{"compound": "CsCrSnSe4", "space_group": "Pm", "method": "r²SCAN+rVV10", "heat of formation [eV atom⁻¹]": -0.9}
{"compound": "Mg2Au2Ga3", "space_group": "C2/m", "method": "DFT-r2SCAN", "R(450 nm) [%]": 67, "R(550 nm) [%]": 68, "R(633 nm) [%]": 67, "R(650 nm) [%]": 67}
{"compound": "Bi2(SO4)(TeO3)2", "space_group": "C2/c", "method": "DFT-r2SCAN", "electron DOS mass m_de [m₀]": 3.5, "effective density of states in the conduction band at 300 K [cm⁻³]": 1.6e+20, "ΔE to next CB [eV]": 0.10, "valence-band hole effective mass [m₀]": 4.9, "valence band DOS mass [m₀]": 4.2, "effective valence band density of states (300 K) [cm⁻³]": 2.2e+20}
{"compound": "RaGa2Br6", "space_group": "R3", "method": "r²SCAN+rVV10", "E_hull [meV/atom]": 35, "E_coh per atom [eV atom⁻¹]": 3.21, "density [g/cm3]": 4.32, "energy of formation including the spin-orbit interaction [eV atom⁻¹]": -1.357}
{"compound": "Li2HgZnF8", "space_group": "C2/m", "method": "DFT-r2SCAN", "average Bader volume per Li atom [Å^3]": 3.1, "average Bader volume per Hg atom [Å^3]": 15.3, "average Bader volume per Zn atom [Å^3]": 8.0, "average Bader volume per F atom [Å^3]": 13.8}
{"compound": "Zr2CuB2", "space_group": "Cmmm", "method": "DFT-r2SCAN", "product of resistivity and electron mean free path along the least favourable axis [×10⁻¹⁶ Ω m²]": 15.3}
{"compound": "Cu8Ag", "space_group": "Immm", "method": "DFT-r2SCAN", "R(450 nm) [%]": 57, "R(550 nm) [%]": 67, "R(633 nm) [%]": 72, "R(650 nm) [%]": 74}
{"compound": "Sc2AuAl", "space_group": "P4/mmm", "method": "DFT-r2SCAN", "average Bader volume per Sc atom [Å^3]": 11.8, "average Bader volume per Au atom [Å^3]": 30.4, "average Bader volume per Al atom [Å^3]": 23.4}
{"compound": "HgCdTe2", "space_group": "Pnma", "method": "DFT-r2SCAN", "E_g (r2SCAN, no SOC) [eV]": 0.84}
{"compound": "PdMo(NH3)4O4", "space_group": "I41/amd", "method": "r²SCAN+rVV10", "electric field gradient V_zz at Mo [×10²¹ V/m²]": 1.30, "molybdenum electric field gradient (EFG) asymmetry parameter": 0.00, "Mo quadrupolar coupling constant C_Q (absolute value) [MHz]": 0.693, "maximum molybdenum nuclear quadrupole resonance (NQR) frequency [MHz]": 0.208, "electric field gradient V_zz at O [×10²¹ V/m²]": 1.13, "oxygen electric field gradient (EFG) asymmetry parameter": 0.20}
{"compound": "Y3Ir2Si4", "space_group": "C2/m", "method": "DFT-r2SCAN", "K_0 [GPa]": 124}
{"compound": "ZnAl2", "space_group": "I4/mmm", "method": "DFT-r2SCAN", "⟨q_Bader⟩(Zn) [e]": -0.55, "⟨q_Bader⟩(Al) [e]": 0.28}
{"compound": "C17H13ClN4O", "space_group": "P-1", "method": "r²SCAN+rVV10 shifted to the HSE06 gap", "n(0)": 1.96, "electronic dielectric constant": 3.86, "refractive index at a wavelength of 589 nm": 2.14, "zero-frequency electronic birefringence Δn(0)": 0.805, "birefringence at a wavelength of 589 nm": 1.116, "threshold energy for direct absorption of 1 per micrometer [eV]": 2.77}
{"compound": "Fr4ZnAs2", "space_group": "R-3m", "method": "r²SCAN+rVV10", "electric field gradient V_zz at Zn [×10²¹ V/m²]": -15.7, "zinc electric field gradient (EFG) asymmetry parameter": 0.00, "Zn quadrupolar coupling constant C_Q (absolute value) [MHz]": 46.3, "maximum zinc nuclear quadrupole resonance (NQR) frequency [MHz]": 13.9, "electric field gradient V_zz at As [×10²¹ V/m²]": 5.29, "arsenic electric field gradient (EFG) asymmetry parameter": 0.00}
{"compound": "FeRh2Ir", "space_group": "I4/mmm", "method": "DFT-r2SCAN", "density of states at the Fermi level with spin-orbit coupling [per eV per atom]": 0.57, "cohesive energy per atom with spin-orbit coupling (SOC) [eV atom⁻¹]": 5.49}
{"compound": "CsK4AgP2", "space_group": "P63/mmc", "method": "r²SCAN+rVV10", "electron DOS mass m_de [m₀]": 0.28, "effective density of states in the conduction band at 300 K [cm⁻³]": 3.7e+18, "ΔE to next CB [eV]": 0.77, "valence-band hole effective mass [m₀]": 6.8, "valence band DOS mass [m₀]": 15, "effective valence band density of states (300 K) [cm⁻³]": 1.4e+21}